Relaxed structures from a DFT study of interstitial Li at the P core of the 90° Shockley partial in GaP (F-43m)

They can include metastable forms and reference structures, such as a clean host or a free molecule. Learned potentials proposed many of the starting structures, and made any amorphous part.

The defect in the dipole's cell (Ga288LiP288, charge -3), relaxed in r2SCAN:
577
Lattice="18.8726 -18.9398 0.0166 21.1277 18.9398 -0.0294 0 0 15.4207" pbc="T T T"
Ga 21.816 -15.391 0.013
P 14.983 -13.127 0.011
Ga 17.23 -12.302 0.009
P 10.537 -9.865 0.021
P 17.241 -9.916 0.007
Ga 19.476 -9.108 0.004
P 19.532 -6.736 0.003
Ga 8.27 -5.872 0.016
P 21.887 -3.565 -0.002
P 34.902 -3.644 0.048
P 8.191 -3.511 0.015
Ga 3.683 -2.758 0.018
Ga 17.497 -2.77 -0.002
Ga 30.671 -2.805 0.047
P 36.769 -0.499 0.02
P 17.821 -0.418 -0.002
P 24.37 -0.398 -0.007
Ga 1.105 0.368 0.012
Ga 7.607 0.398 0.047
P 33.784 2.616 -0.015
P 20.313 2.751 -0.006
P 26.981 2.755 0.005
Ga 15.995 3.61 -0.005
Ga 22.551 3.556 -0.004
P 22.668 5.917 -0.006
P 29.368 5.894 0.027
P 16.066 5.951 -0.004
Ga 18.273 6.721 -0.009
Ga 24.906 6.711 0.001
Ga 31.628 6.674 0.008
P 18.3 9.068 -0.007
P 24.95 9.075 -0.005
Ga 13.879 9.845 0.001
Ga 20.511 9.86 -0.008
Ga 27.185 9.873 0.004
P 13.868 12.184 0.026
P 20.485 12.209 -0.008
P 27.171 12.241 -0.008
Ga 16.07 12.974 0.011
Ga 22.694 13.011 -0.013
P 22.608 15.363 -0.017
Ga 18.205 16.145 0.008
P 30.822 -0.451 0.101
P 3.354 -0.403 0.075
Ga 29.277 3.509 0.061
Ga 13.385 0.592 0.234
Li 35.245 0.885 1.242
Ga 11.164 0.593 1.296
P 11.781 -3.433 1.788
P 10.542 2.839 1.824
P 16.258 -16.261 1.925
Ga 18.488 -15.424 1.926
P 18.391 -13.055 1.934
P 25.032 -12.973 1.91
Ga 13.878 -12.29 1.944
Ga 20.611 -12.25 1.93
P 13.896 -9.893 1.931
P 20.597 -9.883 1.929
P 27.22 -9.84 1.905
Ga 16.14 -9.095 1.936
Ga 22.813 -9.075 1.925
Ga 29.444 -9.105 1.912
P 29.447 -6.773 1.91
P 16.192 -6.717 1.939
P 22.857 -6.716 1.923
P 9.453 -6.628 1.938
Ga 18.438 -5.931 1.933
Ga 25.078 -5.927 1.915
Ga 11.715 -5.823 1.872
P 18.566 -3.564 1.939
P 25.177 -3.57 1.91
Ga 20.814 -2.76 1.928
Ga 27.397 -2.791 1.906
Ga 14.128 -2.705 1.903
P 21.079 -0.403 1.937
P 27.65 -0.434 1.869
Ga 37.915 0.28 1.866
Ga 23.318 0.41 1.921
P 4.061 2.763 1.923
P 17.026 2.753 1.922
P 23.641 2.763 1.931
Ga 32.759 3.435 1.947
Ga 19.238 3.55 1.925
Ga 6.229 3.618 1.889
Ga 25.914 3.55 1.947
Ga 12.704 3.682 1.893
P 32.75 5.844 1.938
P 19.35 5.909 1.92
P 26.018 5.92 1.935
P 12.754 6.01 1.914
Ga 14.971 6.73 1.92
Ga 21.569 6.711 1.923
Ga 8.359 6.761 1.868
P 14.985 9.07 1.924
P 21.615 9.07 1.921
P 28.321 9.082 1.936
Ga 17.196 9.843 1.924
Ga 23.838 9.875 1.922
P 17.177 12.183 1.929
P 23.826 12.237 1.92
Ga 19.375 12.989 1.927
Ga 26.05 13.051 1.923
P 19.298 15.331 1.932
Ga 21.48 16.139 1.919
P 21.259 18.5 1.942
Ga 9.43 -9.025 1.952
Ga 31.636 -5.96 1.965
P 31.628 -3.618 2.023
P 4.852 -3.525 1.953
Ga 33.817 -2.777 1.958
Ga 7.077 -2.677 1.982
P 14.632 -0.387 1.976
Ga 4.478 0.409 1.987
Ga 16.826 0.389 1.95
P 30.425 2.668 1.997
Ga 28.277 6.693 1.964
P 6.765 -0.32 2.102
Ga 29.914 0.33 2.135
P 33.276 -0.523 2.157
P 11.318 -0.348 3.519
Ga 26.115 -9.096 3.839
P 26.127 -6.757 3.843
P 12.816 -6.644 3.833
Ga 28.35 -6.057 3.837
P 28.362 -3.742 3.817
P 21.901 -3.559 3.85
Ga 24.131 -2.762 3.839
Ga 10.764 -2.643 3.768
P 24.385 -0.405 3.84
P 36.831 -0.415 3.843
Ga 26.612 0.373 3.773
Ga 34.575 0.37 3.833
P 34.062 2.73 3.843
P 13.728 2.769 3.81
P 7.272 2.898 3.84
Ga 15.936 3.545 3.842
Ga 36.295 3.537 3.835
Ga 9.468 3.673 3.769
P 16.034 5.905 3.844
P 22.674 5.926 3.85
P 9.459 6.013 3.79
Ga 18.249 6.689 3.846
Ga 11.665 6.767 3.84
P 18.289 9.041 3.846
P 11.665 9.101 3.84
P 24.97 9.1 3.848
Ga 13.885 9.843 3.848
Ga 20.5 9.846 3.85
P 27.228 12.302 3.844
Ga 22.69 13.005 3.849
Ga 18.182 16.156 3.846
P 19.625 -16.189 3.869
Ga 21.831 -15.384 3.868
P 15.062 -13.034 3.865
P 21.729 -13.024 3.861
Ga 17.289 -12.245 3.865
Ga 23.934 -12.225 3.852
P 10.546 -9.859 3.876
P 17.274 -9.876 3.86
P 23.905 -9.871 3.851
Ga 19.502 -9.085 3.858
Ga 12.787 -9.042 3.854
P 19.55 -6.721 3.856
Ga 15.082 -5.887 3.866
Ga 21.777 -5.919 3.851
Ga 8.345 -5.765 3.871
P 34.891 -3.624 3.867
P 15.18 -3.514 3.875
P 8.375 -3.354 3.876
Ga 3.668 -2.762 3.875
Ga 17.471 -2.751 3.867
P 3.361 -0.402 3.885
P 17.797 -0.399 3.924
Ga 1.137 0.397 3.887
Ga 13.524 0.388 3.885
Ga 20.04 0.397 3.888
P 27.039 2.72 3.868
P 20.315 2.754 3.855
Ga 29.378 3.448 3.94
Ga 22.551 3.562 3.853
P 29.401 5.855 3.897
Ga 24.911 6.73 3.852
Ga 31.652 6.682 3.863
Ga 27.209 9.918 3.851
P 13.876 12.18 3.856
P 20.483 12.199 3.851
Ga 16.076 12.974 3.851
P 22.6 15.359 3.851
Ga 30.502 -2.891 3.969
Ga 7.748 0.596 4.098
P 29.941 -0.594 4.471
Ga 9.96 0.592 5.164
P 27.887 -0.576 5.509
Ga 27.391 -2.879 5.733
P 33.574 -0.44 5.728
P 10.514 2.841 5.68
Ga 12.714 3.593 5.746
Ga 8.362 6.75 5.735
P 16.301 -16.19 5.809
Ga 18.518 -15.393 5.809
P 18.411 -13.026 5.799
P 25.029 -12.97 5.795
Ga 13.937 -12.232 5.795
Ga 20.628 -12.236 5.794
P 13.922 -9.853 5.78
P 20.605 -9.871 5.789
P 27.22 -9.844 5.769
Ga 16.164 -9.074 5.788
Ga 22.819 -9.071 5.779
Ga 29.439 -9.091 5.788
Ga 9.431 -9.02 5.797
P 29.445 -6.756 5.788
P 16.211 -6.706 5.782
P 22.858 -6.714 5.78
P 9.452 -6.626 5.798
Ga 31.663 -6.017 5.808
Ga 18.456 -5.923 5.785
Ga 25.079 -5.941 5.774
Ga 11.712 -5.824 5.781
P 31.646 -3.682 5.839
P 18.588 -3.562 5.782
P 25.168 -3.587 5.771
P 4.835 -3.549 5.791
P 11.768 -3.431 5.778
Ga 20.838 -2.759 5.782
Ga 33.794 -2.817 5.769
Ga 7.044 -2.692 5.787
Ga 14.085 -2.683 5.825
P 21.142 -0.405 5.792
Ga 4.337 0.406 5.836
Ga 16.659 0.4 5.841
Ga 23.376 0.411 5.778
Ga 37.842 0.39 5.787
P 4.051 2.772 5.79
P 16.998 2.753 5.779
P 23.652 2.767 5.775
Ga 19.223 3.542 5.775
Ga 32.93 3.533 5.797
Ga 6.229 3.621 5.79
Ga 25.917 3.555 5.76
P 12.742 5.949 5.756
P 19.341 5.903 5.774
P 26.021 5.925 5.774
P 32.828 5.91 5.78
Ga 14.955 6.707 5.769
Ga 21.562 6.705 5.772
Ga 28.275 6.713 5.787
P 14.979 9.052 5.771
P 21.613 9.062 5.773
P 28.319 9.096 5.777
Ga 17.192 9.83 5.771
Ga 23.834 9.867 5.772
P 17.177 12.174 5.767
P 23.822 12.224 5.771
Ga 19.372 12.998 5.774
Ga 26.042 13.036 5.766
P 19.287 15.353 5.773
Ga 21.474 16.166 5.777
P 21.217 18.532 5.789
P 6.519 -0.376 5.859
P 14.37 -0.327 5.947
P 30.684 2.694 5.858
Ga 31.38 0.386 6.042
P 9.813 -0.367 7.369
Ga 10.417 -2.663 7.618
P 24.547 -0.398 7.638
Ga 26.866 0.395 7.59
Ga 9.482 3.643 7.626
P 19.629 -16.186 7.745
Ga 21.828 -15.38 7.737
P 15.058 -13.031 7.731
P 21.736 -13.015 7.726
Ga 17.287 -12.24 7.731
Ga 23.931 -12.183 7.714
P 17.272 -9.868 7.723
P 10.548 -9.848 7.724
P 23.918 -9.832 7.71
Ga 12.798 -9.063 7.713
Ga 19.503 -9.078 7.719
Ga 26.135 -9.055 7.697
P 12.845 -6.681 7.69
P 19.553 -6.712 7.717
P 26.169 -6.703 7.704
Ga 8.272 -5.867 7.726
Ga 15.104 -5.911 7.713
Ga 21.785 -5.913 7.713
Ga 28.391 -5.941 7.715
P 34.887 -3.652 7.68
P 28.456 -3.583 7.705
P 8.194 -3.507 7.728
P 15.232 -3.548 7.708
P 21.92 -3.548 7.711
Ga 3.691 -2.753 7.731
Ga 17.502 -2.764 7.712
Ga 24.161 -2.747 7.701
P 17.824 -0.413 7.711
P 36.802 -0.428 7.715
Ga 20.055 0.397 7.699
Ga 34.59 0.378 7.651
P 34.058 2.72 7.737
P 7.324 2.786 7.697
P 20.31 2.754 7.702
P 27.082 2.751 7.651
P 13.799 2.894 7.7
Ga 29.392 3.5 7.708
Ga 36.296 3.535 7.728
Ga 15.989 3.615 7.706
Ga 22.546 3.56 7.694
P 22.664 5.92 7.7
P 29.405 5.89 7.698
P 9.452 5.985 7.659
P 16.061 5.956 7.703
Ga 11.663 6.736 7.684
Ga 18.27 6.719 7.701
Ga 24.901 6.714 7.696
Ga 31.657 6.698 7.697
P 11.664 9.076 7.694
P 18.301 9.064 7.7
P 24.95 9.078 7.7
Ga 13.886 9.816 7.704
Ga 20.511 9.86 7.698
Ga 27.183 9.883 7.702
P 13.877 12.151 7.717
P 20.491 12.21 7.697
P 27.173 12.248 7.699
Ga 16.078 12.946 7.689
Ga 22.699 13.016 7.699
P 22.616 15.37 7.697
Ga 18.173 16.144 7.699
Ga 30.691 -2.907 7.824
P 3.367 -0.397 7.793
Ga 1.128 0.394 7.763
Ga 7.614 0.4 7.764
Ga 13.381 0.594 7.948
P 31.289 -0.624 8.217
Ga 11.164 0.594 9.01
P 33.277 -0.627 9.305
P 11.781 -3.431 9.502
P 10.54 2.839 9.536
P 25.032 -12.969 9.627
P 13.899 -9.89 9.649
P 20.606 -9.873 9.646
P 27.216 -9.837 9.623
Ga 22.823 -9.063 9.643
Ga 29.434 -9.099 9.637
P 29.439 -6.763 9.645
P 22.873 -6.703 9.64
P 9.454 -6.624 9.648
Ga 18.445 -5.926 9.646
Ga 25.096 -5.909 9.635
Ga 11.716 -5.82 9.586
P 18.579 -3.559 9.649
P 25.213 -3.549 9.634
Ga 33.816 -2.93 9.623
Ga 20.832 -2.754 9.635
Ga 27.443 -2.772 9.644
Ga 14.129 -2.703 9.616
P 21.138 -0.4 9.619
P 27.734 -0.414 9.598
Ga 23.408 0.403 9.575
P 4.065 2.765 9.645
P 17.025 2.758 9.631
P 23.66 2.761 9.605
Ga 32.755 3.446 9.637
Ga 25.929 3.54 9.592
Ga 6.23 3.621 9.607
Ga 19.238 3.554 9.634
Ga 12.703 3.681 9.606
P 19.348 5.913 9.631
P 26.026 5.914 9.61
P 32.754 5.852 9.619
P 12.753 6.008 9.628
Ga 14.971 6.726 9.633
Ga 21.569 6.712 9.629
Ga 28.277 6.71 9.623
Ga 8.358 6.763 9.585
P 14.986 9.063 9.638
P 21.614 9.071 9.629
P 28.32 9.093 9.624
Ga 17.196 9.838 9.627
Ga 23.838 9.874 9.629
P 17.176 12.178 9.621
P 23.826 12.236 9.63
Ga 19.372 12.992 9.62
Ga 26.05 13.05 9.633
P 19.289 15.333 9.614
Ga 21.467 16.157 9.617
P 21.181 18.511 9.618
P 16.28 -16.246 9.675
Ga 18.487 -15.411 9.677
P 18.399 -13.042 9.658
Ga 13.885 -12.289 9.662
Ga 20.617 -12.239 9.654
Ga 16.142 -9.092 9.653
Ga 9.432 -9.02 9.655
P 16.197 -6.713 9.653
Ga 31.664 -6.079 9.688
P 31.663 -3.768 9.739
P 4.852 -3.527 9.666
Ga 7.077 -2.677 9.695
P 14.632 -0.386 9.687
Ga 37.801 0.316 9.708
Ga 4.482 0.41 9.708
Ga 16.825 0.393 9.66
P 30.41 2.716 9.677
P 6.769 -0.32 9.817
Ga 29.939 0.386 9.825
P 11.317 -0.348 11.233
P 12.814 -6.649 11.547
Ga 10.763 -2.643 11.48
P 36.617 -0.476 11.508
P 24.405 -0.394 11.532
Ga 26.634 0.419 11.511
P 13.731 2.768 11.521
P 26.989 2.766 11.546
Ga 22.566 3.555 11.545
Ga 9.469 3.672 11.482
P 9.459 6.011 11.503
Ga 24.92 6.718 11.546
Ga 16.081 12.963 11.549
Ga 18.216 16.191 11.539
P 19.626 -16.202 11.594
Ga 21.826 -15.385 11.59
P 14.984 -13.158 11.58
P 21.732 -13.022 11.578
Ga 17.224 -12.31 11.58
Ga 23.938 -12.211 11.568
P 10.54 -9.86 11.578
P 17.245 -9.923 11.574
P 23.922 -9.85 11.566
Ga 19.479 -9.109 11.571
Ga 26.134 -9.053 11.556
Ga 12.782 -9.049 11.567
P 19.543 -6.737 11.567
P 26.17 -6.7 11.563
Ga 15.08 -5.89 11.578
Ga 21.773 -5.922 11.563
Ga 28.392 -5.933 11.573
Ga 8.343 -5.769 11.583
P 34.927 -3.651 11.553
P 21.908 -3.56 11.559
P 28.473 -3.578 11.577
P 15.182 -3.516 11.585
P 8.374 -3.357 11.588
Ga 3.654 -2.765 11.581
Ga 17.472 -2.751 11.572
Ga 24.142 -2.752 11.556
Ga 30.689 -2.807 11.648
P 3.332 -0.407 11.582
P 17.813 -0.4 11.62
Ga 33.195 0.244 11.587
Ga 1.089 0.371 11.579
Ga 13.525 0.387 11.596
Ga 20.064 0.395 11.57
P 33.796 2.601 11.562
P 20.326 2.753 11.554
P 7.276 2.896 11.553
Ga 36.146 3.351 11.557
Ga 15.939 3.547 11.554
Ga 29.274 3.548 11.585
P 16.036 5.907 11.559
P 22.681 5.92 11.55
P 29.367 5.919 11.568
Ga 18.249 6.696 11.559
Ga 31.633 6.682 11.551
Ga 11.664 6.765 11.553
P 18.285 9.05 11.559
P 11.666 9.098 11.554
P 24.972 9.091 11.551
Ga 13.892 9.82 11.576
Ga 20.498 9.849 11.556
Ga 27.21 9.91 11.556
P 13.892 12.145 11.596
P 20.473 12.2 11.554
P 27.227 12.296 11.553
Ga 22.68 13.006 11.554
P 22.585 15.358 11.552
P 30.908 -0.45 11.739
Ga 7.748 0.593 11.813
Ga 9.959 0.59 12.876
Ga 37.711 0.25 13.446
P 10.517 2.839 13.391
Ga 8.366 6.76 13.444
Ga 18.444 -15.443 13.506
P 18.375 -13.069 13.505
P 25.034 -12.967 13.505
Ga 13.86 -12.315 13.495
Ga 20.598 -12.256 13.502
P 13.89 -9.912 13.489
P 20.593 -9.887 13.498
P 27.229 -9.832 13.479
Ga 16.133 -9.113 13.496
Ga 22.811 -9.071 13.489
Ga 29.445 -9.066 13.493
Ga 9.429 -9.03 13.509
P 16.196 -6.735 13.49
P 22.859 -6.711 13.491
P 29.467 -6.725 13.497
P 9.451 -6.634 13.509
Ga 31.684 -5.965 13.527
Ga 18.44 -5.941 13.492
Ga 25.081 -5.912 13.486
Ga 11.71 -5.827 13.491
P 4.826 -3.556 13.498
P 18.577 -3.575 13.487
P 25.19 -3.554 13.488
P 11.767 -3.433 13.488
Ga 20.825 -2.767 13.484
Ga 27.413 -2.763 13.493
Ga 33.922 -2.792 13.506
Ga 7.036 -2.695 13.496
Ga 14.086 -2.684 13.533
P 34.304 -0.517 13.476
P 21.125 -0.412 13.488
P 27.617 -0.404 13.458
Ga 4.32 0.397 13.533
Ga 16.671 0.398 13.542
Ga 23.352 0.411 13.47
P 37.355 2.643 13.473
P 30.336 2.72 13.529
P 4.058 2.767 13.5
P 17.007 2.752 13.487
P 23.64 2.766 13.484
Ga 32.667 3.45 13.474
Ga 19.235 3.54 13.481
Ga 6.232 3.623 13.5
Ga 12.717 3.591 13.456
Ga 25.897 3.564 13.487
P 32.724 5.849 13.487
P 12.746 5.945 13.466
P 19.347 5.903 13.483
P 26.014 5.929 13.487
Ga 14.958 6.706 13.489
Ga 21.571 6.701 13.48
Ga 28.266 6.715 13.506
P 14.981 9.049 13.501
P 21.612 9.061 13.482
P 28.315 9.096 13.493
Ga 17.188 9.845 13.488
Ga 23.836 9.859 13.48
P 17.164 12.187 13.493
P 23.817 12.218 13.478
Ga 19.365 12.994 13.484
Ga 26.038 13.028 13.477
P 19.277 15.328 13.481
Ga 21.453 16.16 13.481
P 21.163 18.513 13.475
P 31.733 -3.63 13.557
P 6.507 -0.38 13.565
Ga 29.834 0.382 13.602
P 14.378 -0.329 13.653
P 9.809 -0.369 15.079
Ga 10.414 -2.665 15.326
Ga 33.095 0.183 15.33
Ga 9.485 3.643 15.333
P 19.616 -16.208 15.427
P 21.728 -13.025 15.426
Ga 23.925 -12.188 15.418
P 23.914 -9.838 15.416
Ga 12.786 -9.08 15.417
Ga 26.131 -9.055 15.403
P 12.839 -6.693 15.396
P 26.163 -6.705 15.409
Ga 15.098 -5.92 15.419
Ga 21.763 -5.929 15.418
Ga 28.382 -5.936 15.416
P 15.228 -3.555 15.415
P 28.46 -3.587 15.412
Ga 24.118 -2.756 15.41
Ga 20.05 0.394 15.406
Ga 26.602 0.408 15.389
P 7.328 2.784 15.404
P 13.803 2.892 15.409
Ga 36.161 3.409 15.372
P 9.455 5.986 15.365
Ga 11.666 6.738 15.388
P 11.668 9.076 15.392
